[r2SCAN] Pd-Pt-Ag-Au compound PdPtAgAu [R3m]: EFG V_zz (Pd) = -2.96 ×10²¹ V/m², Pd-site field-gradient asymmetry parameter = 0.00, modulus of the palladium nuclear quadrupole coupling e²Qq/h = 47.2 MHz, highest-frequency Pd NQR line = 14.2 MHz, EFG V_zz (Ag) = -3.63 ×10²¹ V/m², Ag-site field-gradient asymmetry parameter = 0.00
[r2SCAN] lanthanum iridium zinc germanide (La₂IrZn₃Ge₄) [P4̄m2]: EFG V_zz (La) = -1.46 ×10²¹ V/m², La-site field-gradient asymmetry parameter = 0.91, modulus of the lanthanum nuclear quadrupole coupling e²Qq/h = 7.27 MHz, highest-frequency La NQR line = 1.42 MHz
[r2SCAN] gadolinium iron carbide (GdFeC₂) [Amm2]: EFG V_zz (Gd) = -4.80 ×10²¹ V/m², Gd-site field-gradient asymmetry parameter = 0.83, modulus of the gadolinium nuclear quadrupole coupling e²Qq/h = 147 MHz, highest-frequency Gd NQR line = 81.7 MHz, EFG V_zz (Fe) = -4.43 ×10²¹ V/m², Fe-site field-gradient asymmetry parameter = 0.21
[r2SCAN] Ca-Ga compound CaGa₆ [P4/mmm]: EFG V_zz (Ca) = -0.36 ×10²¹ V/m², Ca-site field-gradient asymmetry parameter = 0.00, modulus of the calcium nuclear quadrupole coupling e²Qq/h = 0.354 MHz, highest-frequency Ca NQR line = 0.076 MHz
[r2SCAN] uranium iridium boride (UIr₃B₂) [P6/mmm]: EFG V_zz (B) = -0.43 ×10²¹ V/m², B-site field-gradient asymmetry parameter = 0.00, modulus of the boron nuclear quadrupole coupling e²Qq/h = 0.424 MHz, highest-frequency B NQR line = 0.212 MHz
[r2SCAN] calcium indium nitride (Ca₃InN₃) [P2₁/c]: EFG V_zz (In) = -13.7 ×10²¹ V/m², In-site field-gradient asymmetry parameter = 0.61, modulus of the indium nuclear quadrupole coupling e²Qq/h = 256 MHz, highest-frequency In NQR line = 41.4 MHz
[r2SCAN] K₃SmGa₃B₁₂S₁₂I [P6₃22]: EFG V_zz (K) = -1.19 ×10²¹ V/m², K-site field-gradient asymmetry parameter = 0.69, modulus of the potassium nuclear quadrupole coupling e²Qq/h = 1.73 MHz, highest-frequency K NQR line = 0.932 MHz, EFG V_zz (Ga) = -5.87 ×10²¹ V/m², Ga-site field-gradient asymmetry parameter = 0.76
[r²SCAN+rVV10] niobium rhodium sulfide (Nb₂RhS₆) [C2/m]: EFG V_zz (Rh) = 11.2 ×10²¹ V/m², Rh-site field-gradient asymmetry parameter = 0.56, EFG V_zz (Nb) = -3.94 ×10²¹ V/m², Nb-site field-gradient asymmetry parameter = 0.75, modulus of the niobium nuclear quadrupole coupling e²Qq/h = 30.5 MHz, highest-frequency Nb NQR line = 4.84 MHz
[r²SCAN+U] Sr4Ti3MoO12 [C2/m]: EFG V_zz (Mo) = -10.7 ×10²¹ V/m², Mo-site field-gradient asymmetry parameter = 0.00, modulus of the molybdenum nuclear quadrupole coupling e²Qq/h = 5.71 MHz, highest-frequency Mo NQR line = 1.71 MHz
[r2SCAN] Sc-Co-Ru compound Sc₆Co₅Ru [Immm]: EFG V_zz (Ru) = 1.07 ×10²¹ V/m², Ru-site field-gradient asymmetry parameter = 0.86, modulus of the ruthenium nuclear quadrupole coupling e²Qq/h = 11.9 MHz, highest-frequency Ru NQR line = 3.22 MHz
[r²SCAN+rVV10] lanthanum gallium bismuth oxide (La₄GaBiO) [Cmcm]: EFG V_zz (Ga) = -2.06 ×10²¹ V/m², Ga-site field-gradient asymmetry parameter = 0.77, modulus of the gallium nuclear quadrupole coupling e²Qq/h = 8.52 MHz, highest-frequency Ga NQR line = 4.66 MHz, EFG V_zz (Bi) = 13.0 ×10²¹ V/m², Bi-site field-gradient asymmetry parameter = 0.36
[r2SCAN] lanthanum platinum aluminum germanide (La₂Pt₆AlGe) [C2/m]: EFG V_zz (La) = -2.54 ×10²¹ V/m², La-site field-gradient asymmetry parameter = 0.18, modulus of the lanthanum nuclear quadrupole coupling e²Qq/h = 12.6 MHz, highest-frequency La NQR line = 2.70 MHz, EFG V_zz (Al) = -3.63 ×10²¹ V/m², Al-site field-gradient asymmetry parameter = 0.18
[r2SCAN] Mg-Pt-Ag compound Mg₃PtAg₂ [P4/mmm]: EFG V_zz (Ag) = 0.39 ×10²¹ V/m², Ag-site field-gradient asymmetry parameter = 0.00
[r²SCAN+rVV10] SnF2 [C2/m]: EFG V_zz (Sn) = -22.1 ×10²¹ V/m², Sn-site field-gradient asymmetry parameter = 0.13
[r2SCAN] tetragonal Mn₂Sb [P4/nmm]: EFG V_zz (Sb) = -1.38 ×10²¹ V/m², Sb-site field-gradient asymmetry parameter = 0.00, modulus of the antimony nuclear quadrupole coupling e²Qq/h = 18.1 MHz, highest-frequency Sb NQR line = 5.44 MHz
[r²SCAN+rVV10] strontium yttrium indium chloride (SrYInCl₆) [P3̄1c]: EFG V_zz (Sr) = 2.45 ×10²¹ V/m², Sr-site field-gradient asymmetry parameter = 0.00, modulus of the strontium nuclear quadrupole coupling e²Qq/h = 18.1 MHz, highest-frequency Sr NQR line = 3.01 MHz, EFG V_zz (Y) = 0.66 ×10²¹ V/m², Y-site field-gradient asymmetry parameter = 0.00